Computed values

formula  symmetry  method  result
I6LiPa  C2  r²SCAN+rVV10  cell volume per atom 40.1 A^3/atom
S4Se3SiY8  R-3m  r2SCAN  unscreened free-carrier plasma energy ħω_p 3.80 eV; lowest of the three principal unscreened plasma energies 3.60 eV; ħω of the lowest plasmon 17.20 eV; plasmonic FOM (−Re ε/Im ε) at 633 nm 0.37; absorptance averaged over the solar spectrum in the opaque limit 45 %; visible light transmittance of a 10 nm film 63 %